DFT results

Compound & Space group & Theory & Remark & Result \\
\hline
rhombohedral GaYRb2Br6 & #148 & DFT (PBEsol) & without LO-TO splitting & highest zone-center phonon 182 cm⁻¹ \\
trigonal Cd2BeS3 & #164 & LDA+U & - & volume 16.6 Å³ per atom \\
triclinic GaKSiSeS3 & #1 & DFT (PBEsol) & - & electron effective mass 0.48 electron masses \\
orthorhombic Al3Ni5 & #65 & HSE12s & - & lowest optical phonon at the zone centre (negative if imaginary) 122.9 cm⁻¹ \\